Calculated properties

tetragonal ZrOS (space group #129) was studied in HSE, where its computed band gap equals 1.55 eV.
monoclinic WNiO₄ (space group #13) (-2% (100) biaxial strain) was studied in GGA-PBEsol, where its computed band gap equals 0.29 eV. Measurements on unstrained WNiO4 (wolframite, P2/c) find a band gap of 2.97 eV.